Computed values

BaZnGaAl2 in I4mm | DFT (r2SCAN) | bulk modulus B 57 GPa
Ca2CuP in Amm2 | DFT (r2SCAN) | G 35.0 GPa | Young's modulus 86.1 GPa | negative ratio of transverse to axial strain 0.23 | D_calc 3.25 g/cm^3 | bulk modulus B 52.5 GPa | universal elastic anisotropy (AU) 0.30
MnNi2Pt in P4/mmm | DFT (r2SCAN) | magnitude of the Ni quadrupole coupling constant 7.72 MHz | highest pure quadrupole resonance frequency of nickel 3.96 MHz
Ce2Pb3Bi3 in Pmmm | r2SCAN+rVV10 | density of states at the Fermi energy including spin-orbit interaction 0.72 per eV per atom